compound	symmetry	case	theory	remark	result
CaCuBi	P31m, no. 157	neutral Ca vacancy, 27-atom cell	HSE	-	calculated gap between the highest occupied and lowest unoccupied levels 0.000 eV
MgZn7SSe7	Cm, no. 8	-	r2SCAN+rVV10	doubtful: it includes the strain energy of another functional's geometry	heat of formation -0.92 eV/atom